DFT results

1. aluminium molybdate (Ia-3d): HSE06 hybrid DFT calculated band gap 5.18 eV
2. Ni4Pd5 (I4/mmm): r2SCAN meta-GGA total magnetic moment per atom 0.56 μ_B/atom
3. ThPtSb3 (Pbcm), (101) surface: r2SCAN meta-GGA surface energy γ 0.71 J/m^2
4. Cu3Ta2O8 (P-1): r2SCAN meta-GGA bulk modulus 126 GPa
5. LiNiF3 (R-3c): r2SCAN meta-GGA largest local moment 1.70 μ_B, magnetisation μ0M 0.00 T, energy of the lowest non-ferromagnetic order relative to the ferromagnetic state -41 meV per magnetic atom
6. GaSiSe (P-3m1): r2SCAN+D4 total magnetic moment per atom 0.00 μ_B/atom
7. GaAl2 (P4/nmm): r2SCAN+rVV10 theoretical density 4.20 g/cc, decomposition energy (negative if stable) 53 meV/atom, cohesive energy per atom 3.45 eV per atom, D(EF) 0.36 per eV per atom
8. CaLu3AlSiO9 (P2_1/c): HSE06 hybrid DFT calculated band gap 5.93 eV
9. BiInSe2 (R-3m): HSE06 hybrid DFT mean atomic volume 29.0 Å³/atom
10. ThSnS (P4/nmm), (110) slab: r2SCAN+rVV10 work function φ 3.34 eV
11. Gd2Te2O7 (Fd-3m): HSE06, on the structure from r2SCAN, of the electrons alone, at long wavelengths HSE06 birefringence 0.000, n_HSE06 2.449
12. K2C6F (P-3m1): r2SCAN, from the optical spectrum intraband plasma frequency 4.12 eV
13. CsTiMoO4(AsO4) (P-1): r2SCAN meta-GGA total magnetic moment per atom 0.00 μ_B/atom
14. lutetium orthoarsenate (I4_1/amd), temperature: 300: Boltzmann equation in PET-MAD, on a structure that the potential relaxed and DFT didn't isotropic average of the lattice thermal conductivity κl at 300 K from MLP-based BTE calculations 9.58 W m⁻¹ K⁻¹, lattice thermal conductivity (LTC) along the highest-LTC direction, MLFF-based BTE, 300 K 12.22 W m⁻¹ K⁻¹, min. principal κL (300 K, BTE, MLIP) 8.26 W m⁻¹ K⁻¹, ratio of κL along the most conductive direction to that along the least conductive at 300 K (Boltzmann transport, ML interatomic potential) 1.48, directionally averaged lattice thermal conductivity κL of the isotopically pure crystal at 300 K from the phonon BTE with an ML potential 9.59 W m⁻¹ K⁻¹, MLIP-predicted mean relative line width of the phonon modes at 300 K from the Peierls-Boltzmann equation 1.41 %
15. Tl2BaTe2 (R-3m), (0001) surface: r2SCAN+rVV10 surface energy γ 0.23 J/m^2
16. La2MoO6 (I-42m): r2SCANh E_form -3.10 eV per atom
17. MgZn4InAlO8 (R3m): r2SCAN meta-GGA theoretical density 5.34 g/cc, decomposition energy (negative if stable) 31 meV/atom, cohesive energy per atom 4.53 eV per atom
18. Ra6YAc(BO3)6 (R-3): PBE0 calculated smallest direct band-gap energy Eg,dir 6.34 eV, calculated Eg (with SOC) 6.24 eV, theoretical density 6.64 g/cc, decomposition energy (negative if stable) 8 meV/atom
19. Y2HfS5 (Pnma): r2SCAN+rVV10 bulk modulus 95 GPa
20. NaY2MgIrH12 (R3m): r2SCANh calculated smallest direct band-gap energy Eg,dir 3.40 eV, theoretical density 4.20 g/cc, decomposition energy (negative if stable) 168 meV/atom
21. In2Te3Se2 (Cm): r2SCAN+rVV10 E_form -0.39 eV per atom
22. CaCoAl4As2 (R-3m): r2SCAN meta-GGA E_form -0.69 eV per atom
23. CsKPdP2 (Cmcm), (010) slab: r2SCAN+rVV10 surface energy γ 0.40 J/m^2
24. SrYAlTiO6 (Pc): at 0 K, r2SCAN largest clamped electro-optic coefficient 23.27 pm/V, maximum n³r (clamped) 234.6 pm/V, maximum ratio of clamped n³r to the dielectric constant in the field direction 4.38 pm/V